Relaxed structures from a DFT study of these cases:
- W on Ga's site with added H near the interface of amorphous HfO2 on amorphous InGaZnO4
- W on Ga's site near the interface of amorphous HfO2 on amorphous InGaZnO4

They can include metastable forms and reference structures, such as a clean host or a free molecule. Learned potentials proposed many of the starting structures, and made any amorphous part.

A periodic cell (Ga19HHf40In20O160WZn20, charge +4), relaxed in r2SCAN:
261
Lattice="11 0 0 0 11 0 0 0 26.3517" pbc="T T T"
O 7.819 1.081 0.072
O 5.911 8.398 0.082
In 1.616 9.406 0.158
O 5.173 0.034 0.398
O 3.342 8.32 0.537
Ga 0.757 4.331 0.6
O 10.227 5.553 0.73
In 9.596 2.009 0.842
Zn 5.168 1.934 0.915
O 4.231 4.902 1.089
O 0.09 7.957 1.152
Zn 6.895 7.497 1.484
O 7.489 9.734 1.537
O 7.139 5.459 1.608
O 0.642 2.747 1.845
In 3.415 6.687 1.836
In 9.617 9.511 1.842
In 4.92 9.566 1.829
In 1.913 1.036 1.913
O 1.637 5.424 1.875
O 0.803 10.226 1.938
Zn 7.28 0.619 2.107
Ga 8.951 5.469 2.096
O 3.649 2.151 2.207
Zn 5.753 4.27 2.244
O 8.662 7.414 2.289
O 6.448 2.434 2.376
O 9.303 0.635 2.495
O 9.177 3.624 2.52
Ga 0.551 6.816 2.531
Zn 3.121 3.977 2.655
O 5.157 7.592 2.679
O 3.331 10.441 2.9
O 2.012 7.738 3.181
O 5.887 10.881 3.404
Ga 1.81 9.581 3.533
In 0.089 3.813 3.628
O 10.336 5.89 3.598
Zn 4.357 1.083 3.716
Zn 7.812 2.935 3.661
O 4.782 4.688 3.889
O 1.297 0.457 4.137
O 10.106 9.142 4.067
O 2.008 3.95 4.279
In 10.137 0.433 4.431
In 8.776 7.469 4.42
In 5.569 6.625 4.476
O 7.528 5.77 4.746
Ga 6.725 10.162 4.861
O 10.284 2.507 5.015
O 6.912 8.357 4.95
O 8.2 0.249 5.274
O 7.236 2.949 5.42
O 3.828 1.952 5.463
O 3.723 6.375 5.54
O 1.902 9.136 5.482
In 3.508 4.242 5.647
Zn 10.966 9.024 5.905
In 2.078 0.586 6.091
Zn 5.614 2.022 6.143
Ga 7.437 4.612 6.173
Ga 2.799 7.749 6.239
O 5.802 10.948 6.266
O 9.947 7.378 6.379
O 10.943 10.855 6.396
Ga 10.786 2.773 6.729
O 0.267 4.551 6.841
Ga 7.9 0.857 6.999
O 5.778 4.847 7
O 4.386 8.326 7.024
O 1.399 6.863 7.433
O 8.775 5.065 7.458
W 10.656 6.107 7.488
Zn 5.386 6.771 7.525
Ga 4.777 10.04 7.484
O 1.169 1.878 7.555
O 9.381 2.076 7.717
O 3.095 10.743 7.721
O 6.697 2.049 7.787
O 3.169 4.282 7.755
O 8.553 10.489 8.064
H 7.836 6.626 8.151
In 10.494 0.297 8.4
O 7.144 7.243 8.466
Ga 4.977 4.224 8.732
Zn 2.436 2.701 8.833
Zn 2.675 5.888 8.86
In 8.153 3.322 8.966
O 5.758 10.261 8.994
O 0.626 9.685 9.125
O 4.623 6.06 9.163
O 10.339 6.305 9.227
In 7.569 9.163 9.282
Zn 5.824 1.202 9.431
O 4.365 2.563 9.405
Ga 2.396 10.15 9.378
O 6.535 4.4 9.881
O 3.547 8.858 9.998
O 2.346 0.711 10.35
O 7.462 1.818 10.329
O 1.318 3.297 10.338
O 10.285 0.583 10.522
In 6.269 6.471 10.556
O 9.137 3.89 10.729
O 2.196 6.153 10.662
O 9.035 9.272 10.78
Ga 9.652 5.667 10.891
O 6.392 8.569 10.949
Ga 10.878 9.703 10.894
Ga 4.936 9.719 10.986
Zn 0.801 1.617 11.116
O 5.335 0.474 11.315
In 3.779 1.776 11.503
O 8.198 6.518 11.516
Ga 2.942 7.69 11.486
In 8.364 0.449 11.554
Ga 1.767 4.585 11.586
O 1.342 8.724 11.57
Zn 7.022 3.264 11.674
O 3.573 3.832 11.889
O 10.981 5.219 12.037
O 4.641 6.691 11.977
O 4.006 9.145 12.592
In 9.882 3.272 12.658
Ga 4.511 5.072 12.801
In 8.612 8.537 12.815
O 10.493 9.869 12.803
O 0.255 1.766 13.014
O 8.175 2.094 12.958
O 6.237 4.411 13.03
O 7.708 10.489 13.242
O 3.043 1.043 13.341
Ga 0.788 8.495 13.319
Zn 5.458 8.071 13.37
O 1.512 4.083 13.486
O 2.003 6.872 13.46
O 10.324 7.397 13.549
Zn 7.666 5.747 13.662
O 7.177 7.563 13.844
O 9.369 4.702 14.04
Zn 10.708 0.191 14.086
Zn 3.391 10.257 14.138
Hf 0.258 5.7 14.177
Hf 1.897 2.328 14.374
O 4.198 5.5 14.592
Hf 7.656 0.958 14.771
O 1.788 8.988 14.821
O 5.93 2.277 15.137
O 4.664 8.214 15.185
Hf 2.97 7.14 15.275
O 9.342 0.124 15.44
Hf 5.48 4.201 15.455
O 1 0.44 15.568
O 7.156 5.228 15.629
O 8.796 2.526 15.738
O 3.344 2.867 15.747
O 0.597 2.906 15.789
O 1.666 5.626 15.861
O 10.204 6.069 15.941
O 6.408 10.882 15.934
O 3.828 10.633 16.003
Hf 8.987 4.473 16.214
Hf 4.742 1.284 16.524
Hf 10.357 1.465 16.714
Hf 5.663 9.134 16.706
Hf 1.115 9.73 16.774
O 7.342 8.091 16.957
O 2.261 7.869 17.112
O 10.671 8.269 17.175
Hf 1.87 3.468 17.377
O 5.31 4.381 17.386
Hf 0.538 6.43 17.467
O 10.775 4.242 17.589
O 4.889 7.445 17.827
O 10.471 10.677 17.826
O 8.156 4.734 18
O 5.911 1.544 18.101
Hf 6.589 6.205 18.142
Hf 8.897 8.774 18.133
O 3.466 2.314 18.212
O 2.272 10.281 18.243
O 1.02 1.921 18.319
O 9.269 2.013 18.329
O 2.029 5.188 18.549
O 5.056 9.945 18.548
O 7.907 10.435 18.624
Hf 3.437 8.518 18.964
Hf 5.18 3.275 19.172
O 7.991 7.243 19.213
Hf 9.723 3.844 19.298
O 10.508 6.095 19.292
Hf 9.536 0.463 19.621
Hf 2.505 0.879 19.566
O 5.731 5.396 19.733
O 1.56 7.791 19.671
Hf 6.239 0.252 19.757
O 9.888 8.851 19.977
O 6.793 2.627 20.202
O 4.505 1.325 20.333
Hf 1.295 5.766 20.388
O 0.41 0.199 20.541
O 8.574 4.865 20.573
O 4.156 7.651 20.634
O 2.871 9.984 20.571
O 9.613 2.243 20.741
O 4.043 3.887 20.747
O 0.382 4.003 20.654
Hf 9.184 6.783 20.869
O 8.009 0.214 20.972
Hf 0.69 9.147 21.019
O 2.195 2.002 21.27
O 5.895 9.926 21.439
Hf 4.581 5.764 21.537
Hf 0.311 2.197 21.808
Hf 7.479 3.621 21.766
O 0.083 6.991 21.762
O 7.826 7.841 21.921
O 2.474 5.946 22.006
Hf 4.04 2.375 22.24
Hf 4.054 9.307 22.16
O 6.376 5.247 22.339
Hf 7.777 9.82 22.415
O 9.979 9.543 22.539
O 1.975 8.682 22.579
O 3.959 0.305 22.768
O 6.076 2.475 22.864
O 8.808 5.614 22.932
O 4.971 7.421 23.053
O 8.679 2.816 23.199
O 4.054 4.31 23.19
O 0.537 0.791 23.415
O 0.377 3.374 23.453
Hf 7.148 6.753 23.534
Hf 1.472 6.952 23.455
O 8.446 0.086 24.042
O 7.046 8.787 24.123
O 3.168 2.158 24.234
Hf 9.683 4.328 24.235
Hf 10.328 10.392 24.329
O 3.831 9.392 24.388
O 6.075 0.3 24.492
Hf 7.223 2.014 24.533
O 10.991 6.017 24.552
Hf 4.096 0.348 24.796
Hf 1.159 2.035 24.95
O 2.906 6.397 24.863
O 0.528 8.612 24.877
Hf 3.97 4.287 25.13
O 5.601 5.848 25.066
Hf 4.502 7.631 25.086
O 8.275 6.55 25.314
O 8.137 3.672 25.465
O 5.454 2.905 25.618
O 10.641 3.256 25.841
Hf 10.061 7.268 25.834
Hf 7.187 10.052 25.777
O 10.828 0.69 25.919
O 2.142 3.729 25.895
O 9.223 9.264 25.925
O 2.389 0.426 26.121
Zn 7.011 5.044 26.08

A periodic cell (Ga19HHf40In20O160WZn20), relaxed in r2SCAN:
261
Lattice="11 0 0 0 11 0 0 0 26.3517" pbc="T T T"
O 7.883 1.04 0.03
O 6.044 8.405 0.081
In 1.72 9.317 0.238
O 5.179 0.091 0.445
O 4.367 5.706 0.412
Ga 0.867 4.342 0.71
O 3.436 8.269 0.658
In 9.535 2.159 0.875
O 10.37 5.587 0.855
Zn 5.219 2.029 0.968
O 0.21 7.963 1.122
Zn 6.943 7.459 1.542
O 7.627 9.789 1.515
O 7.16 5.413 1.62
In 4.858 9.57 1.806
In 9.698 9.58 1.841
In 1.885 1.054 1.901
O 0.755 10.293 1.868
Zn 7.264 0.606 2.043
O 0.746 2.846 1.973
O 1.822 5.38 1.989
O 3.656 2.181 2.182
Ga 8.97 5.502 2.17
In 3.634 6.594 2.181
O 8.764 7.443 2.212
O 6.628 2.435 2.294
Ga 0.661 6.799 2.494
O 9.255 0.879 2.645
O 9.222 3.674 2.604
Zn 6.157 4.21 2.829
O 5.35 7.746 2.765
O 3.233 10.481 2.813
Zn 2.939 3.786 2.923
O 2.007 7.846 3.141
O 5.863 10.868 3.384
O 4.503 4.905 3.451
O 10.434 5.976 3.64
Ga 1.699 9.641 3.59
Zn 4.27 0.98 3.694
Zn 8.159 2.432 3.802
In 0.071 3.86 3.768
O 10.247 9.281 3.926
O 1.226 0.617 4.093
O 7.615 5.913 4.399
In 9.06 7.588 4.404
In 10.202 0.358 4.6
O 1.946 4.012 4.592
In 5.75 7.145 4.731
Ga 6.853 10.361 4.821
O 6.765 3.167 4.99
O 3.651 6.78 4.997
O 7.277 8.614 4.963
O 8.197 0.632 5.239
O 10.144 2.678 5.19
O 3.739 1.819 5.354
O 2.158 9.473 5.447
In 3.622 4.748 5.591
Ga 7.197 4.739 5.765
In 2.05 0.719 6.08
Zn 5.428 2.137 6.091
Ga 3.047 8.017 6.154
O 5.977 0.068 6.306
O 5.639 5.553 6.332
O 10.088 7.559 6.533
O 0.036 10.782 6.53
H 8.042 6.832 6.588
O 4.82 8.42 6.761
Ga 10.553 3.153 6.923
Zn 0.557 8.941 6.916
Ga 7.737 0.939 7.082
O 8.263 4.742 7.321
O 10.783 4.982 7.375
O 1.849 7.545 7.464
Ga 4.913 10.115 7.473
O 0.97 2.081 7.583
O 3.136 4.575 7.631
W 9.319 6.327 7.602
O 6.459 2.196 7.732
Zn 5.693 6.917 7.74
O 3.2 10.796 7.696
O 9.175 2.193 7.785
Zn 1.615 5.726 8.105
O 8.513 10.563 8.05
In 10.416 0.496 8.437
O 7.519 7.123 8.641
In 7.77 3.419 8.993
O 0.627 9.701 9.007
O 5.801 10.367 9.048
Zn 2.043 2.405 9.129
Ga 4.154 4.6 9.264
O 4.606 6.488 9.278
O 10.005 6.689 9.29
In 7.628 9.161 9.28
Ga 2.447 10.122 9.254
Zn 5.499 1.374 9.414
O 3.949 2.732 9.559
O 3.637 8.943 9.993
O 6.1 4.466 10.061
O 2.407 5.471 10.126
O 2.216 0.586 10.297
O 7.156 1.944 10.325
O 10.087 0.844 10.449
O 9.059 3.987 10.602
In 6.332 6.529 10.641
Ga 3.142 7.203 10.569
Ga 0.039 9.102 10.673
O 9.212 9.067 10.739
Ga 9.631 5.734 10.833
O 1.262 2.846 10.896
O 6.473 8.675 11.035
Ga 4.95 9.825 11.077
O 1.423 7.943 11.186
O 5.099 0.654 11.291
In 8.264 0.578 11.364
Zn 0.706 0.906 11.546
In 3.462 1.871 11.569
Ga 1.671 4.46 11.646
O 8.176 6.414 11.711
Zn 6.686 3.276 11.753
O 0.014 5.328 11.94
O 4.516 6.75 11.926
O 3.438 3.927 12.174
O 0.322 9.949 12.405
In 9.798 3.227 12.471
In 8.538 8.393 12.662
O 4.247 9.44 12.767
O 7.896 2.122 12.911
Ga 4.413 5.226 12.928
Ga 1.121 8.296 13.056
O 8.103 10.467 13.079
O 10.757 1.557 13.204
O 6.138 4.503 13.168
O 2.616 1.028 13.28
O 2.026 6.637 13.515
O 10.415 7.551 13.467
Zn 5.451 8.207 13.487
O 1.113 3.898 13.59
Zn 7.716 5.747 13.748
O 7.14 7.576 13.901
Zn 10.233 10.732 13.86
O 9.369 4.598 14.004
Zn 3.306 10.349 14.136
Hf 0.209 5.713 14.166
Hf 1.435 2.12 14.478
Hf 7.414 0.943 14.651
O 1.877 8.861 14.73
O 4.249 5.498 14.764
O 5.641 2.231 15.076
Hf 2.991 7.101 15.317
O 4.681 8.216 15.329
Hf 5.657 4.205 15.42
O 8.973 10.862 15.393
O 0.65 0.289 15.457
O 8.424 2.341 15.725
O 7.33 5.173 15.7
O 6.074 10.806 15.73
O 2.882 2.627 15.837
O 0.094 2.78 15.938
O 1.63 5.617 15.868
O 10.175 6.001 15.938
O 3.318 10.75 16.034
Hf 9.182 4.244 16.219
Hf 4.516 1.249 16.535
Hf 10.004 1.138 16.561
Hf 1.298 9.741 16.707
Hf 5.843 9.013 16.774
O 7.513 8.011 16.923
O 2.38 7.851 17.145
O 10.797 8.254 17.116
O 5.362 4.257 17.347
Hf 1.764 3.361 17.481
Hf 0.581 6.408 17.469
O 10.875 4.325 17.666
O 10.509 10.601 17.804
O 5.077 7.382 17.898
O 5.855 1.455 18.034
O 8.295 4.587 17.975
Hf 6.745 6.089 18.146
Hf 9.034 8.733 18.129
O 9.329 1.956 18.291
O 3.467 2.263 18.253
O 2.255 10.267 18.333
O 5.099 9.906 18.506
O 7.957 10.383 18.528
O 2.107 5.139 18.566
O 1.026 1.989 18.663
Hf 3.536 8.49 19.008
Hf 5.213 3.198 19.158
O 8.117 7.167 19.197
Hf 9.825 3.743 19.311
O 10.58 6.131 19.321
Hf 9.678 0.392 19.633
Hf 6.311 0.238 19.735
Hf 2.553 0.836 19.677
O 5.841 5.278 19.699
O 1.654 7.764 19.682
O 9.976 8.965 19.953
O 6.843 2.49 20.159
O 4.557 1.263 20.362
Hf 1.377 5.758 20.384
O 8.635 4.755 20.538
O 0.526 0.158 20.6
O 4.258 7.583 20.644
O 2.997 9.915 20.599
O 0.413 4.027 20.727
O 9.702 2.169 20.753
O 4.152 3.821 20.781
O 8.105 0.152 20.898
Hf 9.251 6.663 20.917
Hf 0.788 9.117 21.034
O 2.268 1.99 21.376
O 5.98 9.912 21.43
Hf 4.667 5.713 21.582
Hf 7.517 3.537 21.733
O 0.152 7.018 21.747
O 7.903 7.817 21.844
Hf 0.38 2.224 21.872
O 2.544 5.933 21.986
Hf 4.177 9.218 22.245
Hf 4.117 2.325 22.315
O 6.506 5.202 22.277
Hf 7.898 9.766 22.376
O 2.073 8.686 22.593
O 10.076 9.543 22.552
O 4.023 0.217 22.826
O 6.151 2.409 22.864
O 8.953 5.635 22.853
O 5.081 7.384 23.077
O 8.711 2.887 23.233
O 4.143 4.281 23.197
O 0.61 0.803 23.444
O 0.406 3.389 23.512
Hf 1.518 6.965 23.453
Hf 7.246 6.721 23.555
O 8.516 0.112 23.986
O 7.258 8.757 24.099
O 3.255 2.112 24.286
Hf 9.694 4.409 24.334
Hf 10.397 10.405 24.361
O 6.117 0.292 24.544
O 3.951 9.26 24.494
Hf 7.316 1.972 24.554
O 0.083 6.017 24.592
O 2.941 6.331 24.689
Hf 4.118 0.232 24.858
O 5.881 5.836 24.864
O 0.608 8.618 24.881
Hf 1.198 2.051 24.999
Hf 3.987 4.342 25.164
O 8.477 6.349 25.249
Hf 4.569 7.412 25.3
O 8.241 3.586 25.587
O 5.562 3.061 25.698
Hf 7.268 10.018 25.774
O 10.789 0.789 25.911
O 10.743 3.331 25.909
Hf 10.142 7.264 25.87
O 9.298 9.249 25.891
O 2.251 3.685 26.001
O 2.374 0.383 26.103
Zn 6.833 4.788 26.193

A periodic cell (Ga19HHf40In20O160WZn20, charge +3, net moment 1 μB), relaxed in r2SCAN:
261
Lattice="11 0 0 0 11 0 0 0 26.3517" pbc="T T T"
O 7.832 1.081 0.064
O 5.932 8.386 0.087
In 1.631 9.405 0.167
O 5.191 0.025 0.389
O 3.359 8.313 0.531
Ga 0.755 4.331 0.605
O 10.219 5.55 0.725
Zn 5.183 1.925 0.924
In 9.609 2.002 0.862
O 4.259 4.904 1.061
O 0.098 7.948 1.155
Zn 6.92 7.528 1.533
O 7.508 9.73 1.534
O 7.159 5.479 1.622
O 0.646 2.754 1.844
O 1.659 5.434 1.85
In 3.44 6.682 1.845
In 4.922 9.567 1.828
In 1.916 1.041 1.93
In 9.632 9.493 1.879
O 0.813 10.228 1.929
Zn 7.295 0.613 2.117
Ga 8.971 5.48 2.128
O 3.662 2.151 2.201
Zn 5.779 4.274 2.245
O 6.475 2.438 2.356
O 8.678 7.419 2.352
O 9.309 0.632 2.504
O 9.184 3.623 2.525
Ga 0.575 6.813 2.54
Zn 3.144 3.979 2.647
O 5.17 7.603 2.683
O 3.332 10.45 2.877
O 2.031 7.744 3.172
O 5.892 10.88 3.4
Ga 1.817 9.589 3.541
O 10.364 5.869 3.588
Zn 4.351 1.075 3.723
Zn 7.833 2.92 3.672
In 0.097 3.796 3.656
O 4.782 4.708 3.862
O 1.306 0.485 4.119
O 10.158 9.161 4.053
O 2.03 3.952 4.256
In 10.148 0.398 4.449
In 5.589 6.637 4.487
In 8.828 7.467 4.503
O 7.537 5.767 4.775
O 6.931 8.358 4.946
Ga 6.723 10.159 4.866
O 10.27 2.479 5.014
O 8.197 0.242 5.28
O 7.204 2.934 5.409
O 3.816 1.951 5.455
O 3.742 6.393 5.528
O 1.986 9.195 5.458
In 3.505 4.267 5.649
Zn 0.054 8.978 5.957
In 2.081 0.579 6.091
Zn 5.595 2.01 6.149
Ga 7.415 4.588 6.186
O 10.012 7.412 6.34
Ga 2.775 7.74 6.266
O 5.78 10.938 6.256
O 10.973 10.828 6.394
Ga 10.766 2.791 6.731
O 0.268 4.552 6.743
Ga 7.902 0.857 7.003
O 5.743 4.826 6.998
O 4.388 8.321 7.033
O 1.471 6.915 7.434
O 8.718 4.95 7.507
W 10.633 6.06 7.52
Zn 5.369 6.755 7.517
Ga 4.771 10.03 7.488
O 1.149 1.873 7.556
O 9.374 2.051 7.715
O 3.102 10.762 7.743
O 6.681 2.035 7.784
O 3.157 4.28 7.754
O 8.549 10.482 8.067
H 7.838 6.612 8.18
In 10.495 0.293 8.385
O 7.132 7.223 8.474
Ga 4.928 4.23 8.742
Zn 2.405 2.727 8.816
Zn 2.624 5.976 8.802
In 8.132 3.335 8.954
O 5.759 10.255 8.998
O 0.622 9.691 9.131
O 4.592 6.069 9.161
O 10.204 6.414 9.243
In 7.571 9.147 9.274
Zn 5.81 1.203 9.426
O 4.333 2.555 9.414
Ga 2.391 10.149 9.38
O 6.486 4.392 9.904
O 3.543 8.855 10.001
O 7.446 1.827 10.324
O 1.293 3.288 10.34
O 2.329 0.682 10.391
O 10.266 0.577 10.519
In 6.245 6.468 10.545
O 9.098 3.905 10.738
O 2.205 6.144 10.655
O 9.025 9.259 10.787
Ga 9.623 5.692 10.866
Ga 10.866 9.695 10.887
O 6.388 8.563 10.953
Ga 4.935 9.718 10.98
Zn 0.783 1.604 11.113
O 5.331 0.472 11.318
In 8.348 0.458 11.542
In 3.768 1.772 11.494
Ga 2.932 7.684 11.472
Ga 1.746 4.593 11.568
O 8.154 6.485 11.572
O 1.331 8.713 11.569
Zn 7.019 3.287 11.667
O 3.546 3.821 11.911
O 10.957 5.234 12.023
O 4.632 6.69 11.987
In 9.875 3.288 12.636
O 4.002 9.147 12.593
Ga 4.494 5.068 12.799
In 8.593 8.541 12.814
O 10.491 9.873 12.801
O 0.245 1.775 13.017
O 8.17 2.101 12.958
O 6.215 4.401 13.062
O 7.703 10.499 13.236
O 3.042 1.05 13.35
Ga 0.779 8.5 13.317
Zn 5.453 8.073 13.367
O 1.486 4.096 13.478
O 1.987 6.872 13.465
Zn 7.66 5.764 13.633
O 10.31 7.407 13.554
O 7.168 7.584 13.877
O 9.361 4.701 14.041
Zn 10.702 0.197 14.081
Zn 3.386 10.261 14.132
Hf 0.242 5.708 14.166
Hf 1.89 2.345 14.357
O 4.184 5.5 14.595
Hf 7.652 0.964 14.762
O 1.782 8.989 14.822
O 5.927 2.278 15.135
O 4.653 8.213 15.189
Hf 2.961 7.137 15.27
O 9.335 0.127 15.437
Hf 5.487 4.207 15.437
O 0.989 0.433 15.572
O 7.154 5.243 15.631
O 8.792 2.528 15.742
O 3.338 2.871 15.744
O 0.598 2.898 15.788
O 1.658 5.622 15.86
O 10.198 6.074 15.941
O 6.405 10.882 15.928
O 3.826 10.636 16.002
Hf 8.982 4.478 16.205
Hf 4.737 1.29 16.519
Hf 10.353 1.463 16.709
Hf 5.659 9.137 16.699
Hf 1.113 9.73 16.773
O 7.338 8.094 16.961
O 2.257 7.866 17.112
O 10.668 8.269 17.177
Hf 1.87 3.467 17.37
O 5.315 4.376 17.377
Hf 0.536 6.428 17.462
O 10.774 4.242 17.582
O 4.889 7.445 17.827
O 10.468 10.677 17.826
O 8.158 4.732 17.997
O 5.908 1.542 18.097
Hf 6.589 6.203 18.13
Hf 8.895 8.772 18.135
O 3.466 2.316 18.21
O 2.271 10.281 18.242
O 1.02 1.923 18.32
O 9.27 2.011 18.331
O 2.029 5.187 18.547
O 5.057 9.944 18.547
O 7.907 10.435 18.627
Hf 3.438 8.518 18.963
Hf 5.183 3.277 19.165
O 7.993 7.237 19.211
Hf 9.726 3.843 19.292
O 10.509 6.093 19.29
Hf 9.538 0.463 19.622
Hf 2.505 0.879 19.566
O 5.728 5.396 19.723
O 1.562 7.791 19.672
Hf 6.24 0.253 19.756
O 9.889 8.85 19.978
O 6.795 2.623 20.197
O 4.504 1.323 20.329
Hf 1.298 5.767 20.386
O 0.411 0.198 20.54
O 8.573 4.86 20.565
O 4.158 7.651 20.632
O 2.874 9.985 20.571
O 9.612 2.245 20.743
O 4.046 3.886 20.743
O 0.382 4.004 20.652
Hf 9.187 6.775 20.869
O 8.012 0.213 20.974
Hf 0.689 9.145 21.024
O 2.194 2.003 21.269
O 5.9 9.925 21.437
Hf 4.588 5.762 21.535
Hf 0.311 2.201 21.813
Hf 7.49 3.609 21.764
O 0.087 6.99 21.759
O 7.833 7.841 21.918
O 2.479 5.942 22.002
Hf 4.043 2.378 22.239
Hf 4.06 9.308 22.162
O 6.386 5.242 22.326
Hf 7.782 9.818 22.419
O 9.991 9.538 22.54
O 1.983 8.68 22.578
O 3.966 0.307 22.767
O 6.082 2.471 22.857
O 8.817 5.608 22.918
O 4.979 7.418 23.047
O 8.687 2.811 23.204
O 4.065 4.311 23.19
O 0.539 0.792 23.413
O 0.375 3.377 23.454
Hf 7.153 6.746 23.529
Hf 1.485 6.949 23.459
O 8.458 0.075 24.04
O 7.047 8.779 24.121
O 3.163 2.159 24.222
Hf 9.679 4.334 24.244
Hf 10.337 10.387 24.336
O 3.853 9.395 24.386
O 6.089 0.29 24.481
Hf 7.224 2.014 24.539
O 0.002 6.015 24.547
Hf 4.109 0.358 24.797
O 2.92 6.4 24.855
O 0.547 8.61 24.88
Hf 1.16 2.034 24.953
Hf 3.977 4.28 25.136
O 5.619 5.845 25.052
Hf 4.52 7.634 25.09
O 8.297 6.546 25.294
O 8.112 3.691 25.449
O 5.436 2.865 25.6
O 10.634 3.253 25.843
Hf 10.077 7.269 25.836
Hf 7.2 10.046 25.779
O 10.834 0.689 25.916
O 2.14 3.731 25.889
O 9.233 9.254 25.92
O 2.4 0.429 26.115
Zn 7.033 5.086 26.099
